IrPt₅ in C2/m, monoclinic, at 16 GPa
functional: AM05
N(E) within ~0.2 eV of EF: 1.487 states/eV per atom

SrCr₂O₅ in P2₁/m, monoclinic, constrained to the SrV₂O₅ lattice
functional: DFT (PBEsol)
average nearest-neighbour interatomic distance: 1.851 Å
first-shell ⟨d⟩ at the Cr site: 1.669 Å

silicon diselenide (SiSe₂) in C2/m, monoclinic
functional: DFT (PBEsol)
Hill-averaged shear modulus GH: 29.94 GPa
Young's modulus (Voigt–Reuss–Hill average): 76.19 GPa
isotropic Poisson ratio (VRH): 0.272
longitudinal wave velocity of the polycrystalline aggregate: 4.354 km/s
transverse acoustic velocity vT in polycrystalline form: 2.435 km/s
ΘD (elastic): 295.4 K

Co₅Ga₄Al in P4/mmm, tetragonal, [110] axis strained uniaxially by +1.5%
functional: r2SCAN meta-GGA
average Poisson strain: -0.380 %

KAg₂PO₄ in I4̄2m, tetragonal
functional: LC-ωPBE
calculated min. direct gap: 9.165 eV

Ca₂TaPt₄Si₃ in P4̄m2, tetragonal
functional: SevenNet-0 (machine-learned potential)
ΔEf: -0.9 eV per atom

Ru₄PtGa₅ in P4/mmm, tetragonal
functional: r2SCAN meta-GGA
volume: 14 Å³ per atom

Cu₆Sn₂BiSb in P6̄m2, hexagonal
functional: DFT (PBEsol)
R(589 nm): 73.39 %
refractive index n (λ = 589 nm): 2.036
refractive index n (λ = 193 nm): 0.862
k at 193 nm: 2.080

HgZnSe2 in Cm
functional: PET-OMAD-S (machine-learned potential)
total energy with respect to the Cm configuration with 58% unlike-atom pairs: 17.47 meV/atom

AgCdAlTe₃ in Cm, monoclinic, (001) biaxial strain, ε = -0.8%
functional: PET-MAD-S 1.6 (machine-learned potential)
volume: 32 Å³ per atom

ScAlO3 in R-3c
functional: MACE-MPA-0+D3(BJ) (machine-learned potential)
ΔEf: -3.4 eV per atom

Co₅Ni₂ in C2/m, monoclinic
functional: WC
total magnetic moment per atom: 1.3 μB per atom